Calculated properties

When ZnF₂ (space group Pa3̄) is calculated with DFT (r2SCAN), the computed band-gap energy is 4.3 eV. Measurements on ZnF2 (P42/mnm) find a band gap of 7.0 eV.
We ran hybrid DFT (HSE06) on Li₈ZrO₆ (space group R3̄) and found that its computed band-gap energy is 6.7 eV.
When Rb₂KFeF₆ (space group P2₁/c) is calculated with DFT (PBEsol), the computed band-gap energy is 1.6 eV.
When NaIn₂AlF₆ (space group Fm3̄m) is calculated with an optimally tuned hybrid with spin-orbit coupling, the computed band-gap energy is 5.8 eV.
When Pb₂BiVO₆ (space group P2₁/c) is calculated with hybrid DFT (HSE06), the computed band-gap energy is 3.7 eV.
We ran DFT (r2SCAN) on Na3Ru2P2 (space group I4/mmm) and found that its computed band-gap energy is 0.0 eV.
When KTl₂ScF₆ (space group R3̄) is calculated with hybrid DFT (HSE06), the computed band-gap energy is 5.9 eV.
When CsPb₂InO₆ (space group Immm) is calculated with hybrid DFT (HSE06), the computed band-gap energy is 2.5 eV.
When TbRhBi (space group F-43m) is calculated with DFT (r2SCAN) (remark: 4f levels left out), the computed band-gap energy is 0.0 eV.
When PBr₂Cl (space group P2₁2₁2₁) is calculated with r2SCAN+D4, the computed band-gap energy is 3.5 eV.
When KNaLiP (space group F4̄3m) is calculated with hybrid DFT (HSE06), the computed band-gap energy is 2.3 eV.
When BPO₄ (space group P2/c) is calculated with hybrid DFT (HSE06), the computed band-gap energy is 9.3 eV.